Simulation summary

1. Sc6GaSi2 (Immm): r²SCAN single-crystal elastic constant C11 135 GPa, single-crystal elastic constant C12 50.7 GPa, single-crystal elastic constant C13 53.6 GPa, single-crystal elastic constant C22 144 GPa, single-crystal elastic constant C23 51.3 GPa, single-crystal elastic constant C33 141 GPa